Within transition-state theory with Eckart tunneling on PW6B95-D3(BJ)//ωB97X-D3(BJ), the gas-phase reaction of RuCl2(CO)2 with CH3CH2I giving the oxidative-addition product Ru(C2H5)Cl2I(CO)2 (remark: the same calculation in ωB97M-V missed its lab check on rates; may be far slower at low pressure; backside and radical paths weren't searched) is found to have a log10 of the rate constant in cm³ molecule⁻¹ s⁻¹ (100 °C, high-pressure limit) of -20.3, a log10 of the rate constant in cm³ molecule⁻¹ s⁻¹ (200 °C, high-pressure limit) of -19.3, a log10 of the rate constant in cm³ molecule⁻¹ s⁻¹ (300 °C, high-pressure limit) of -18.6 and a log10 of the rate constant in cm³ molecule⁻¹ s⁻¹ (400 °C, high-pressure limit) of -18.1.
Within transition-state theory with Eckart tunneling on ωB97M-V//ωB97X-D3(BJ), the gas-phase protolysis Rh(C2H4)2(acac) + HBr → Rh(C2H4)2Br + Hacac (Hacac: acetylacetone (enol), acac: acetylacetonate) (remark: this method missed its lab check on rates) is found to have a log10 of the rate constant in cm³ molecule⁻¹ s⁻¹ (100 °C, high-pressure limit) of -15.5, a log10 of the rate constant in cm³ molecule⁻¹ s⁻¹ (200 °C, high-pressure limit) of -15.0, a log10 of the rate constant in cm³ molecule⁻¹ s⁻¹ (300 °C, high-pressure limit) of -14.7 and a log10 of the rate constant in cm³ molecule⁻¹ s⁻¹ (400 °C, high-pressure limit) of -14.4.
Within transition-state theory with Eckart tunneling on PW6B95-D3(BJ)//ωB97X-D3(BJ), the gas-phase reaction Cu(C5H7O2)2 + O → Cu(CH3C(O)CHC(CH2)O)(C5H7O2) + OH (acac: acetylacetonate) (remark: not checked against measurements) is found to have a log10 of the rate constant in cm³ molecule⁻¹ s⁻¹ (100 °C, quartet path, high-pressure limit) of -12.7, a log10 of the rate constant in cm³ molecule⁻¹ s⁻¹ (200 °C, quartet path, high-pressure limit) of -12.5, a log10 of the rate constant in cm³ molecule⁻¹ s⁻¹ (300 °C, quartet path, high-pressure limit) of -12.3 and a log10 of the rate constant in cm³ molecule⁻¹ s⁻¹ (400 °C, quartet path, high-pressure limit) of -12.2.
Within transition-state theory with Eckart tunneling on r2SCAN-D4//ωB97X-D3(BJ), the gas-phase protolysis BCl3 + CH3SH → BCl2SCH3 + HCl (remark: the same calculation in ωB97M-V missed its lab check on rates) is found to have a log10 of the rate constant in cm³ molecule⁻¹ s⁻¹ (100 °C, high-pressure limit) of -20.4, a log10 of the rate constant in cm³ molecule⁻¹ s⁻¹ (200 °C, high-pressure limit) of -19.0, a log10 of the rate constant in cm³ molecule⁻¹ s⁻¹ (300 °C, high-pressure limit) of -18.1 and a log10 of the rate constant in cm³ molecule⁻¹ s⁻¹ (400 °C, high-pressure limit) of -17.4.
the gas-phase protolysis SnClF3 + HF → SnF4 + HCl was studied in transition-state theory with Eckart tunneling on r2SCAN-D4//ωB97X-D3(BJ) (remark: the same calculation in ωB97M-V missed its lab check on rates), where its log10 of the rate constant in cm³ molecule⁻¹ s⁻¹ (100 °C, high-pressure limit) equals -17.3, its log10 of the rate constant in cm³ molecule⁻¹ s⁻¹ (200 °C, high-pressure limit) equals -16.4, its log10 of the rate constant in cm³ molecule⁻¹ s⁻¹ (300 °C, high-pressure limit) equals -15.8 and its log10 of the rate constant in cm³ molecule⁻¹ s⁻¹ (400 °C, high-pressure limit) equals -15.3.
the gas-phase protolysis RhCl3 + PH3 → Rh(PH2)Cl2 + HCl was studied in transition-state theory with Eckart tunneling on ωB97M-V//ωB97X-D3(BJ) (remark: this method missed its lab check on rates; in ωB97M-V at 300 °C it's limited by collisions, so only an upper bound; a ground state's spin is unsure; needs a change of spin, so may be far slower; overstated, as the saddle lies below the reactants), where its log10 of the rate constant in cm³ molecule⁻¹ s⁻¹ (100 °C, singlet path, high-pressure limit) equals -9.4, its log10 of the rate constant in cm³ molecule⁻¹ s⁻¹ (200 °C, singlet path, high-pressure limit) equals -9.3, its log10 of the rate constant in cm³ molecule⁻¹ s⁻¹ (300 °C, singlet path, high-pressure limit) equals -9.3 and its log10 of the rate constant in cm³ molecule⁻¹ s⁻¹ (400 °C, singlet path, high-pressure limit) equals -9.3.
the gas-phase protolysis Ti(N(CH3)2)2Cl2 + N2H4 → Ti(N(CH3)2)(NH2NH)Cl2 + HN(CH3)2 was studied in transition-state theory with Eckart tunneling on r2SCAN-D4//ωB97X-D3(BJ) (remark: the same calculation in ωB97M-V missed its lab check on rates), where its log10 of the rate constant in cm³ molecule⁻¹ s⁻¹ (100 °C, high-pressure limit) equals -18.1, its log10 of the rate constant in cm³ molecule⁻¹ s⁻¹ (200 °C, high-pressure limit) equals -17.7, its log10 of the rate constant in cm³ molecule⁻¹ s⁻¹ (300 °C, high-pressure limit) equals -17.3 and its log10 of the rate constant in cm³ molecule⁻¹ s⁻¹ (400 °C, high-pressure limit) equals -17.0.
Within transition-state theory with Eckart tunneling on CCSD(T)//ωB97X-D3(BJ), MoO2I2 + SiH2Cl2 → MoO2(SiHCl2)I + HI (silylation, gas phase) (remark: not checked against measurements; its basis overbinds saddles with such heavy atoms, so the barrier is probably too low) is found to have a log10 of the rate constant in cm³ molecule⁻¹ s⁻¹ (100 °C, high-pressure limit) of -37.1, a log10 of the rate constant in cm³ molecule⁻¹ s⁻¹ (200 °C, high-pressure limit) of -32.4, a log10 of the rate constant in cm³ molecule⁻¹ s⁻¹ (300 °C, high-pressure limit) of -29.3 and a log10 of the rate constant in cm³ molecule⁻¹ s⁻¹ (400 °C, high-pressure limit) of -27.1.
the gas-phase abstraction Co(tmeda)Cl2 + CH3 → Co(CH3N(CH2)CH2CH2N(CH3)CH3)Cl2 + CH4 (tmeda: tetramethylethylenediamine) was studied in transition-state theory with Eckart tunneling on ωB97M-V//ωB97X-D3(BJ) (remark: not checked against measurements; spin-contaminated), where its log10 of the rate constant in cm³ molecule⁻¹ s⁻¹ (100 °C, high-pressure limit) equals -19.4, its log10 of the rate constant in cm³ molecule⁻¹ s⁻¹ (200 °C, high-pressure limit) equals -18.4, its log10 of the rate constant in cm³ molecule⁻¹ s⁻¹ (300 °C, high-pressure limit) equals -17.6 and its log10 of the rate constant in cm³ molecule⁻¹ s⁻¹ (400 °C, high-pressure limit) equals -17.0.
Within transition-state theory with Eckart tunneling on PBE0-D3(BJ)//ωB97X-D3(BJ), the gas-phase proton-transfer reaction AlH(CH3)2 + PH3 → AlH(CH3)(PH2) + CH4 (remark: the same calculation in ωB97M-V missed its lab check on rates) is found to have a log10 of the rate constant in cm³ molecule⁻¹ s⁻¹ (100 °C, high-pressure limit) of -22.4, a log10 of the rate constant in cm³ molecule⁻¹ s⁻¹ (200 °C, high-pressure limit) of -20.6, a log10 of the rate constant in cm³ molecule⁻¹ s⁻¹ (300 °C, high-pressure limit) of -19.3 and a log10 of the rate constant in cm³ molecule⁻¹ s⁻¹ (400 °C, high-pressure limit) of -18.3.
Within transition-state theory with Eckart tunneling on PBE0-D3(BJ)//ωB97X-D3(BJ), the gas-phase protolysis SiHCl(OCH3)2 + CH3OH → SiH(OCH3)3 + HCl (remark: the same calculation in ωB97M-V missed its lab check on rates) is found to have a log10 of the rate constant in cm³ molecule⁻¹ s⁻¹ (100 °C, high-pressure limit) of -22.4, a log10 of the rate constant in cm³ molecule⁻¹ s⁻¹ (200 °C, high-pressure limit) of -20.8, a log10 of the rate constant in cm³ molecule⁻¹ s⁻¹ (300 °C, high-pressure limit) of -19.8 and a log10 of the rate constant in cm³ molecule⁻¹ s⁻¹ (400 °C, high-pressure limit) of -19.1.
Within transition-state theory with Eckart tunneling on r2SCAN-D4//ωB97X-D3(BJ), the ligand redistribution In(C2H5)F2(g) + Zn(C2H5)2(g) → In(C2H5)2F(g) + Zn(C2H5)F(g) (remark: not checked against measurements; overstated, as the saddle lies below the reactants; the pair may be trapped as a complex) is found to have a log10 of the rate constant in cm³ molecule⁻¹ s⁻¹ (100 °C, high-pressure limit) of -9.6, a log10 of the rate constant in cm³ molecule⁻¹ s⁻¹ (200 °C, high-pressure limit) of -10.3, a log10 of the rate constant in cm³ molecule⁻¹ s⁻¹ (300 °C, high-pressure limit) of -11.2 and a log10 of the rate constant in cm³ molecule⁻¹ s⁻¹ (400 °C, high-pressure limit) of -11.9.